Relaxed structures from a DFT study of Zr on Al's site near the interface of amorphous ZrO2 on amorphous Al2O3

They can include metastable forms and reference structures, such as a clean host or a free molecule. Learned potentials proposed many of the starting structures, and made any amorphous part.

A periodic cell (Al51O158Zr41, charge +1), relaxed in r2SCAN:
250
Lattice="11 0 0 0 11 0 0 0 23.5601" pbc="T T T"
O 0.675 4.503 0.134
Al 3.255 7.126 0.091
Zr 10.991 6.551 0.165
Zr 4.592 2.243 0.422
Zr 1.085 9.46 0.378
O 9.583 3.087 0.517
O 7.041 7.24 0.508
O 2.287 0.144 0.569
O 3.697 5.401 0.557
Zr 8.1 1.785 0.844
O 10.063 8.282 1.046
Zr 7.999 8.901 1.081
Zr 4.461 9.973 1.054
O 1.628 7.544 1.289
O 4.351 7.765 1.42
O 8.581 10.92 1.405
O 7.418 4.971 1.586
O 0.826 1.933 1.662
O 6.288 9.814 1.784
Zr 5.333 5.78 1.867
O 4.322 1.057 1.99
O 4.98 3.656 2
Zr 10.989 3.794 2.15
O 10.191 5.855 2.108
O 0.739 9.808 2.387
O 6.948 1.595 2.607
O 3.31 9.855 2.72
Zr 2.074 0.591 2.755
O 1.613 4.323 3.042
Zr 10.625 8.053 3.042
O 8.488 8.929 3.12
Zr 2.95 7.914 3.254
Zr 8.281 5.332 3.384
O 3.926 6.133 3.369
O 6.636 6.692 3.37
Zr 7.414 10.762 3.486
Zr 5.179 2.373 3.579
O 9.483 3.594 3.565
O 1.218 7.052 3.938
O 3.301 1.584 4.11
O 9.082 0.742 4.176
O 6.933 3.906 4.21
O 9.38 6.949 4.386
O 0.98 0.753 4.454
O 6.033 9.534 4.456
Zr 2.655 4.973 4.587
O 4.398 3.897 4.692
Zr 7.453 7.926 4.868
O 10.882 8.968 4.949
Zr 8.353 2.501 5.009
O 6.493 1.413 5.148
O 3.416 8.363 5.163
Zr 10.411 10.839 5.489
O 1.794 3.38 5.614
O 8.436 9.7 5.612
O 7.519 5.959 5.693
Zr 2.359 1.407 5.96
Zr 5.817 4.75 5.97
Zr 10.92 7.134 6.018
Zr 4.772 9.423 6.138
O 1.603 5.894 6.154
O 4.173 0.396 6.271
O 10.06 1.98 6.263
O 10.187 5.176 6.276
O 4.165 5.902 6.444
O 7.731 3.441 6.714
O 6.513 8.291 6.663
O 1.329 10.85 6.74
O 4.871 3.234 7.169
Zr 0.73 4.114 7.184
Zr 5.778 1.399 7.388
O 1.111 8.084 7.403
Zr 8.493 5.253 7.523
O 9.941 10.459 7.544
O 7.802 0.795 7.618
O 9.35 7.345 7.633
Zr 7.834 9.673 7.564
Zr 2.872 6.89 7.666
O 1.6 2.326 7.896
O 5.846 10.348 7.924
O 6.429 5.284 7.964
O 3.774 8.723 7.966
Zr 9.549 1.632 8.215
O 10.014 3.749 8.424
Zr 0.755 9.869 8.391
O 1.537 5.433 8.531
O 3.985 0.986 8.86
Zr 5.113 4.192 9.005
O 6.195 2.394 9.203
O 4.119 6.034 9.408
O 0.027 0.763 9.478
O 8.439 9.328 9.502
Zr 4.348 10.037 9.511
O 8.598 5.595 9.564
Zr 2.273 1.766 9.749
O 3.22 3.636 9.756
O 2.2 10.398 9.808
Zr 9.471 7.456 9.89
O 0.093 8.672 9.957
O 8.948 2.184 10.112
O 5.853 8.486 10.136
O 2.296 7.383 10.208
Zr 2.147 5.311 10.464
Zr 9.622 4.088 10.611
O 0.824 3.721 10.653
O 5.834 10.942 10.709
O 5.623 4.058 11.05
Zr 4.554 7.236 11.038
Zr 5.688 1.893 11.104
O 10.657 6.082 11.096
Zr 7.316 9.621 11.185
Zr 10.185 0.894 11.382
O 3.754 1.643 11.423
Zr 1.622 8.909 11.418
O 3.725 9.068 11.388
O 8.476 7.857 11.601
O 1.301 1.435 11.761
O 8.231 0.376 11.927
O 10.924 10.064 12.142
O 8.274 4.474 12.15
O 3.236 5.963 12.188
O 6.204 6.569 12.198
O 10.177 2.726 12.269
Al 6.549 4.832 12.271
Al 0.883 3.179 12.377
Al 2.81 1.27 12.866
Al 10.79 6.306 12.87
O 6.488 2.151 12.951
O 1.119 7.535 13.037
Al 7.574 7.357 13.128
O 0.691 4.8 13.224
O 7.008 9.114 13.181
O 2.276 10.464 13.239
Al 8.106 1.375 13.497
O 2.213 2.89 13.56
O 9.126 6.338 13.709
Al 2.758 6.619 13.805
O 4.272 0.7 13.852
O 9.798 0.739 13.873
O 6.632 4.657 14.034
Al 8.414 4.572 14.143
O 3.569 8.212 14.131
Zr 0.379 10.498 14.09
Al 5.648 1.579 14.441
Al 3.663 10.03 14.384
O 8.652 2.833 14.466
O 7.047 0.491 14.713
O 4.376 5.896 14.662
Al 6.86 9.728 14.838
Al 1.524 4.096 14.854
O 6.76 7.31 14.908
O 0.834 1.237 15.165
Al 10.188 2.131 15.152
Al 4.906 7.554 15.19
Al 5.418 4.67 15.3
O 1.943 5.848 15.256
O 5.188 9.518 15.423
O 5.221 2.894 15.538
O 10.824 3.825 15.508
O 10.725 9.467 15.592
O 8.174 9.171 15.874
O 2.956 10.723 15.886
O 8.391 5.18 15.972
Al 8.139 7.291 16.115
Al 2.233 1.345 16.239
O 2.403 3.198 16.178
O 9.58 1.171 16.527
O 9.887 7.022 16.495
Al 10.199 5.152 16.634
Al 9.208 10.381 16.681
O 4.295 7.42 16.857
Al 10.938 8.341 16.944
Al 2.226 6.242 17.008
O 5.83 4.914 17.07
Al 4.3 10.283 17.134
O 5.162 0.78 17.224
Al 5.447 2.44 17.298
O 1.577 7.888 17.424
O 7.194 2.838 17.54
Al 7.607 4.635 17.512
O 0.683 5.479 17.544
O 7.304 7.181 17.699
Al 8.456 1.658 17.777
O 2.456 1.538 17.946
O 7.922 10.991 17.852
Al 2.512 3.386 17.978
Al 5.573 7.658 18.03
O 10.221 9.657 17.954
O 9.539 4.322 18.11
O 3.167 5.183 18.085
O 5.511 9.395 18.211
O 2.949 10.074 18.376
O 4.374 3.163 18.588
Al 4.879 4.989 18.647
Al 2.136 8.661 18.915
Al 6.87 10.2 18.975
O 1.136 3.534 19.146
Al 0.123 5.033 19.234
O 7.584 5.109 19.247
O 9.077 2.044 19.346
O 5.279 6.596 19.379
Al 2.652 0.498 19.454
Al 7.976 6.938 19.467
Al 10.663 10.374 19.514
O 9.719 6.859 19.636
O 7.634 8.815 19.744
O 0.826 0.631 19.757
Al 8.774 3.829 19.788
O 0.679 8.985 19.878
O 1.101 6.23 20.172
O 3.041 7.907 20.181
O 6.644 0.429 20.29
Al 0.964 2.303 20.405
O 2.717 1.991 20.479
O 5.309 4.43 20.453
Al 3.94 3.211 20.59
Al 10.983 7.538 20.612
O 9.399 10.789 20.625
Al 8.211 1.278 20.748
O 10.218 4.243 20.737
O 3.71 10.617 20.759
Al 2.665 6.302 21.018
O 7.801 3.049 21.081
Al 5.671 6.07 21.197
O 7.242 6.914 21.199
O 2.944 4.52 21.352
Al 3.932 8.865 21.409
Al 5.226 0.279 21.46
Al 7.207 8.649 21.453
O 5.024 2.22 21.608
O 5.629 9.35 21.712
Al 6.336 3.453 21.87
O 4.288 6.945 21.961
O 0.391 2.403 22.098
O 0.019 8.059 22.309
Al 9.454 10.629 22.382
O 8.381 1.005 22.516
Al 10.29 3.847 22.553
O 6.307 5.058 22.624
O 8.356 9.271 22.622
O 1.91 6.349 22.666
O 9.362 5.496 22.939
Al 2.442 4.54 23.122
O 3.068 8.917 23.052
O 0.012 10.958 23.087
O 5.059 0.341 23.231
O 2.71 2.767 23.436
Al 1.22 1.522 23.49
O 6.54 2.693 23.524
Al 7.696 5.702 23.513

A periodic cell (Al51O158Zr41, net moment 1 μB), relaxed in r2SCAN:
250
Lattice="11 0 0 0 11 0 0 0 23.5601" pbc="T T T"
O 0.685 4.501 0.092
Zr 0.015 6.558 0.139
Al 3.263 7.129 0.085
Zr 1.093 9.471 0.349
Zr 4.598 2.234 0.431
O 6.929 7.202 0.438
O 2.303 0.159 0.543
O 9.59 3.086 0.497
O 3.712 5.408 0.545
Zr 8.111 1.771 0.828
O 10.109 8.352 0.948
Zr 4.462 9.971 1.046
Zr 7.987 8.76 1.14
O 1.653 7.548 1.269
O 4.343 7.77 1.423
O 8.541 10.907 1.415
O 7.423 4.974 1.538
O 0.818 1.928 1.639
O 6.275 9.778 1.771
Zr 5.363 5.802 1.853
O 4.362 1.045 1.996
O 4.977 3.665 1.996
Zr 10.984 3.798 2.125
O 10.258 5.845 2.064
O 0.724 9.851 2.322
O 6.976 1.665 2.6
Zr 2.042 0.584 2.743
O 3.292 9.853 2.707
O 1.654 4.288 2.975
Zr 10.52 8.085 2.957
Zr 2.936 7.909 3.222
O 8.524 9.044 3.181
Zr 8.337 5.415 3.298
O 6.673 6.755 3.327
O 3.936 6.14 3.363
Zr 7.39 10.795 3.392
Zr 5.181 2.39 3.585
O 9.513 3.624 3.57
O 1.192 7.014 3.915
O 3.281 1.603 4.092
O 6.95 3.985 4.192
O 9.005 0.723 4.268
O 0.957 0.752 4.446
O 9.42 6.964 4.385
Zr 2.682 4.909 4.522
O 6.073 9.61 4.479
O 4.413 3.896 4.722
Zr 7.47 7.964 4.895
O 10.965 9.03 4.853
Zr 8.342 2.556 5.004
O 3.402 8.379 5.128
O 6.445 1.529 5.171
Zr 10.387 10.823 5.51
O 1.722 3.373 5.575
O 7.522 6.035 5.744
O 8.533 9.553 5.748
Zr 0.154 7.157 5.776
Zr 2.338 1.419 5.942
Zr 5.872 4.759 5.983
O 1.728 5.858 6.111
Zr 4.762 9.433 6.128
O 4.17 0.408 6.27
O 10.076 2.023 6.27
O 10.237 5.431 6.458
O 4.258 5.941 6.495
O 6.44 8.303 6.645
O 7.779 3.533 6.698
O 1.338 10.853 6.744
O 4.903 3.235 7.177
Zr 0.721 4.133 7.184
Zr 5.79 1.375 7.376
O 1.068 8.044 7.368
O 7.806 0.778 7.572
Zr 8.474 5.364 7.588
O 9.964 10.467 7.577
Zr 2.918 6.868 7.668
Zr 7.854 9.543 7.659
O 1.64 2.364 7.885
O 8.912 7.552 7.925
O 6.438 5.283 8.013
O 3.729 8.739 7.955
O 5.841 10.335 7.956
Zr 9.527 1.628 8.198
O 10.021 3.76 8.429
Zr 0.765 9.845 8.379
O 1.578 5.42 8.517
O 3.963 0.977 8.866
Zr 5.109 4.174 9.004
O 6.185 2.369 9.216
O 4.127 6.032 9.413
O 0.057 0.796 9.468
Zr 4.342 10.039 9.504
O 8.61 5.592 9.633
Zr 2.26 1.76 9.743
O 8.5 9.549 9.659
O 3.219 3.638 9.778
O 2.192 10.382 9.823
Zr 9.424 7.515 9.963
O 0.098 8.666 9.954
O 8.943 2.18 10.103
O 5.874 8.486 10.126
O 2.299 7.38 10.208
Zr 2.145 5.311 10.466
Zr 9.63 4.082 10.609
O 0.819 3.723 10.665
O 5.775 10.944 10.762
Zr 4.566 7.234 11.035
Zr 5.675 1.901 11.12
O 5.632 4.062 11.055
O 10.662 6.095 11.114
Zr 7.282 9.669 11.24
Zr 10.166 0.874 11.352
O 3.737 1.659 11.431
Zr 1.622 8.903 11.409
O 3.731 9.052 11.395
O 8.426 7.888 11.654
O 1.281 1.419 11.769
O 8.2 0.421 11.962
O 10.902 10.051 12.143
O 8.281 4.469 12.175
O 3.234 5.964 12.191
O 6.192 6.568 12.219
O 10.163 2.695 12.269
Al 6.557 4.832 12.277
Al 0.864 3.161 12.38
Al 2.794 1.263 12.864
Al 10.787 6.301 12.882
O 6.468 2.169 12.975
O 1.12 7.529 13.055
O 0.665 4.781 13.236
Al 7.544 7.368 13.165
O 6.972 9.126 13.235
O 2.266 10.455 13.237
Al 8.098 1.397 13.515
O 2.202 2.884 13.558
O 9.119 6.347 13.728
Al 2.752 6.621 13.805
O 4.257 0.698 13.86
O 9.774 0.721 13.907
O 6.632 4.662 14.042
Al 8.415 4.575 14.14
O 3.569 8.21 14.143
Zr 0.361 10.49 14.081
Al 3.651 10.025 14.385
Al 5.628 1.584 14.45
O 8.655 2.84 14.484
O 7.036 0.514 14.742
O 4.367 5.895 14.675
Al 1.516 4.084 14.85
O 6.749 7.288 14.933
Al 6.849 9.758 14.874
O 0.83 1.228 15.159
Al 10.186 2.119 15.161
Al 4.902 7.551 15.201
Al 5.419 4.674 15.304
O 1.936 5.835 15.253
O 5.177 9.521 15.444
O 5.211 2.902 15.544
O 10.825 3.81 15.52
O 10.716 9.466 15.599
O 8.165 9.165 15.884
O 2.944 10.707 15.887
O 8.389 5.175 15.979
Al 8.138 7.279 16.121
Al 2.228 1.33 16.233
O 2.398 3.184 16.173
O 9.585 1.163 16.542
O 9.886 7.014 16.496
Al 10.192 5.138 16.634
Al 9.214 10.372 16.681
O 4.303 7.424 16.869
Al 10.935 8.334 16.944
Al 2.21 6.224 17.002
O 5.835 4.908 17.074
Al 4.308 10.268 17.125
O 5.152 0.776 17.198
Al 5.443 2.431 17.294
O 1.578 7.877 17.407
Al 7.609 4.618 17.517
O 0.672 5.469 17.543
O 7.19 2.822 17.553
O 7.312 7.174 17.709
Al 8.456 1.642 17.787
O 2.442 1.522 17.94
O 7.922 10.975 17.856
Al 2.507 3.369 17.97
Al 5.583 7.654 18.037
O 10.214 9.643 17.96
O 9.533 4.293 18.102
O 3.161 5.173 18.071
O 5.524 9.392 18.218
O 2.96 10.063 18.366
O 4.36 3.149 18.57
Al 4.87 4.978 18.637
Al 2.149 8.648 18.893
Al 6.889 10.175 18.993
O 1.129 3.522 19.136
Al 0.119 5.024 19.232
O 7.594 5.094 19.251
Al 2.652 0.484 19.447
O 9.097 2.014 19.351
O 5.28 6.581 19.373
Al 7.988 6.92 19.471
Al 10.661 10.354 19.523
O 9.736 6.829 19.611
O 0.825 0.613 19.755
Al 8.777 3.804 19.784
O 7.647 8.789 19.762
O 0.691 8.967 19.849
O 1.118 6.213 20.155
O 3.05 7.897 20.162
O 6.655 0.417 20.286
Al 0.961 2.288 20.393
O 5.308 4.408 20.419
O 2.713 1.982 20.466
Al 3.939 3.197 20.581
Al 0 7.521 20.582
O 9.399 10.745 20.644
O 10.216 4.239 20.728
O 3.71 10.61 20.746
Al 8.229 1.245 20.753
Al 2.679 6.295 21.007
O 7.809 3.019 21.072
Al 5.673 6.042 21.179
O 7.25 6.883 21.198
O 2.955 4.513 21.341
Al 3.938 8.855 21.392
Al 5.23 0.265 21.451
Al 7.205 8.618 21.477
O 5.024 2.2 21.584
O 5.63 9.342 21.678
Al 6.34 3.415 21.854
O 4.298 6.934 21.94
O 0.394 2.399 22.081
O 0.036 8.047 22.26
Al 9.432 10.574 22.415
O 8.38 0.972 22.514
Al 10.3 3.851 22.541
O 6.304 5.018 22.584
O 1.927 6.351 22.65
O 8.332 9.223 22.661
O 9.364 5.505 22.923
O 3.087 8.913 23.032
Al 2.459 4.54 23.115
O 0.007 10.958 23.067
O 5.063 0.332 23.219
O 2.721 2.769 23.426
Al 1.225 1.523 23.473
O 6.54 2.668 23.509
Al 7.681 5.693 23.462

A periodic cell (Al51O158Zr41, charge +1), relaxed in r2SCAN:
250
Lattice="11 0 0 0 11 0 0 0 23.5601" pbc="T T T"
O 0.672 4.544 0.105
Zr 10.988 6.587 0.144
Zr 1.08 9.501 0.328
Zr 4.564 2.269 0.431
O 2.277 0.181 0.508
O 9.562 3.122 0.51
O 3.79 5.382 0.487
O 6.983 7.22 0.556
Zr 8.076 1.811 0.793
O 9.929 8.258 0.964
Zr 7.943 8.917 0.989
Zr 4.414 10.016 1.031
O 1.378 7.628 1.44
O 4.307 7.743 1.424
O 8.507 10.947 1.406
O 0.795 1.951 1.621
O 7.411 4.944 1.587
O 6.231 9.803 1.75
Zr 5.36 5.76 1.899
O 4.299 1.044 1.985
O 4.957 3.651 2.038
Zr 10.966 3.815 2.136
O 10.164 5.829 2.082
O 0.576 9.946 2.274
O 6.93 1.623 2.582
O 3.169 9.826 2.634
Zr 1.997 0.605 2.727
Zr 10.601 8.12 2.924
O 1.63 4.316 2.982
O 8.469 8.941 3.062
Zr 2.935 7.872 3.207
Zr 8.295 5.337 3.377
O 3.92 6.095 3.368
O 6.639 6.672 3.375
Zr 7.408 10.773 3.39
Zr 5.168 2.345 3.597
O 9.505 3.605 3.606
O 1.192 6.998 3.959
O 3.268 1.579 4.087
O 9.025 0.709 4.237
O 6.94 3.919 4.217
O 9.411 6.964 4.34
O 0.948 0.75 4.447
O 6.076 9.577 4.447
Zr 2.669 4.887 4.557
O 4.399 3.854 4.745
O 10.959 9.013 4.821
Zr 7.472 7.939 4.85
Zr 8.332 2.505 5.032
O 3.422 8.386 5.067
O 6.464 1.464 5.169
Zr 10.394 10.81 5.504
O 1.698 3.34 5.553
O 7.532 5.973 5.715
O 8.519 9.568 5.683
Zr 0.127 7.124 5.778
Zr 2.357 1.389 5.939
Zr 5.826 4.735 6.01
Zr 4.777 9.387 6.116
O 4.191 0.363 6.247
O 1.697 5.814 6.153
O 10.079 1.976 6.302
O 10.216 5.386 6.427
O 4.216 5.907 6.503
O 6.47 8.252 6.609
O 7.764 3.487 6.711
O 1.362 10.811 6.717
O 4.883 3.187 7.202
Zr 0.707 4.081 7.172
Zr 5.796 1.325 7.392
O 1.067 7.996 7.373
Zr 8.454 5.327 7.545
O 9.979 10.409 7.549
O 7.825 0.743 7.604
Zr 7.888 9.501 7.624
Zr 2.88 6.808 7.75
O 1.688 2.345 7.859
O 8.945 7.54 7.875
O 5.878 10.268 7.926
O 6.414 5.227 8.018
O 3.758 8.67 7.95
Zr 9.53 1.59 8.225
O 9.964 3.728 8.409
Zr 0.81 9.817 8.36
O 1.554 5.307 8.564
O 4.038 0.899 8.821
Zr 5.092 4.112 9.037
O 6.231 2.34 9.214
O 0.115 0.736 9.386
O 4.16 5.978 9.418
Zr 4.417 9.946 9.504
O 8.587 5.611 9.597
O 8.54 9.521 9.646
Zr 2.36 1.685 9.692
O 2.263 10.31 9.789
O 3.164 3.609 9.87
Zr 9.451 7.529 9.927
O 0.118 8.666 9.961
O 2.253 7.284 10.137
O 5.945 8.417 10.149
O 9.073 2.143 10.233
Zr 9.593 4.15 10.541
Zr 2.049 5.261 10.551
O 5.908 10.902 10.702
O 0.623 3.636 10.779
Zr 4.667 7.113 11.038
Zr 5.793 1.845 11.14
O 5.707 4.005 11.071
O 10.657 6.047 11.075
Zr 10.298 0.765 11.304
O 3.768 8.928 11.343
Zr 7.362 9.63 11.273
O 3.868 1.581 11.38
Zr 1.669 8.819 11.4
O 1.435 1.377 11.598
O 8.501 7.852 11.66
O 8.397 0.283 12.121
O 8.392 4.296 12.21
O 3.296 5.897 12.159
O 6.304 6.457 12.221
O 10.954 10.023 12.16
Al 6.654 4.716 12.322
Al 0.875 2.989 12.447
Al 2.883 1.195 12.802
O 10.449 2.008 12.914
Al 10.8 6.217 12.861
O 1.198 7.371 12.898
O 6.584 2.078 12.99
O 0.678 4.675 13.185
Al 7.607 7.31 13.173
O 6.987 9.063 13.229
O 2.297 10.45 13.244
O 2.261 2.784 13.559
Al 8.185 1.208 13.681
O 9.148 6.253 13.71
O 4.345 0.631 13.776
Al 2.791 6.589 13.764
O 6.677 4.553 14.088
O 3.606 8.176 14.096
Zr 0.357 10.471 14.116
Al 8.467 4.483 14.255
Al 5.656 1.555 14.423
Al 3.682 10.008 14.39
O 8.662 2.722 14.557
O 4.423 5.832 14.629
O 9.488 0.219 14.673
O 6.954 0.433 14.829
Al 1.522 4.098 14.83
O 6.789 7.297 14.945
Al 6.845 9.66 14.887
O 0.816 1.192 15.21
Al 10.241 2.154 15.224
O 1.969 5.835 15.209
Al 4.906 7.499 15.18
O 0.352 8.94 15.185
Al 5.425 4.594 15.332
O 10.809 3.89 15.48
O 5.172 9.459 15.467
O 5.227 2.781 15.637
O 8.212 9.195 15.917
O 3.1 10.853 15.891
O 8.406 5.143 16.015
Al 2.227 1.385 16.226
O 2.376 3.22 16.163
Al 8.152 7.365 16.168
O 9.868 7.052 16.538
Al 9.12 10.692 16.48
Al 10.199 5.188 16.66
O 9.758 1.471 16.773
O 4.225 7.314 16.819
Al 0.011 8.368 16.782
Al 2.277 6.266 16.974
O 5.805 4.923 17.081
Al 4.281 10.311 17.189
Al 5.485 2.377 17.422
O 1.592 7.872 17.431
O 0.709 5.49 17.523
O 5.315 0.681 17.64
Al 7.578 4.728 17.57
O 10.353 9.873 17.558
O 7.188 2.917 17.673
O 7.253 7.138 17.688
O 7.956 0.156 17.803
O 2.501 1.571 17.927
Al 8.532 1.83 17.888
Al 2.483 3.415 17.967
Al 5.507 7.605 17.988
O 3.143 5.169 18.087
O 9.537 4.422 18.181
O 5.438 9.318 18.172
O 2.897 10.101 18.368
O 4.359 3.163 18.612
Al 4.84 4.971 18.651
Al 6.713 10.394 18.792
Al 2.071 8.692 18.895
O 1.104 3.549 19.131
Al 0.124 5.058 19.22
O 7.55 5.191 19.312
Al 10.592 10.451 19.275
Al 2.615 0.539 19.438
O 5.194 6.593 19.357
Al 7.941 7.058 19.44
O 9.15 2.15 19.458
O 9.655 6.968 19.646
O 7.556 8.971 19.588
O 0.785 0.66 19.676
O 0.543 9.034 19.719
Al 8.753 3.934 19.861
O 1.049 6.283 20.188
O 2.942 7.986 20.22
O 6.619 0.501 20.273
Al 0.887 2.31 20.371
O 2.649 2.021 20.487
O 5.261 4.451 20.464
O 9.384 10.809 20.505
Al 3.874 3.242 20.6
Al 10.938 7.621 20.58
Al 8.192 1.324 20.739
O 3.674 10.679 20.742
O 10.218 4.332 20.77
Al 2.617 6.353 21.014
O 7.762 3.09 21.1
Al 5.704 6.111 21.13
O 7.186 7.08 21.125
O 2.887 4.573 21.343
Al 7.173 8.82 21.297
Al 5.197 0.346 21.442
Al 3.906 8.947 21.375
O 4.967 2.264 21.62
O 5.591 9.436 21.684
Al 6.287 3.502 21.853
O 4.318 6.984 21.895
O 0.35 2.427 22.077
O 0.071 8.127 22.283
Al 9.482 10.628 22.253
O 8.418 1.014 22.484
Al 10.284 3.888 22.549
O 8.322 9.322 22.538
O 6.368 5.123 22.551
O 1.963 6.427 22.732
O 9.351 5.544 22.944
O 0.008 10.971 23.018
Al 2.442 4.574 23.121
O 3.099 8.922 23.058
O 5.046 0.384 23.223
Al 1.204 1.553 23.447
O 2.689 2.802 23.428
O 6.504 2.737 23.512
Al 7.696 5.714 23.537
Al 3.462 7.11 23.52
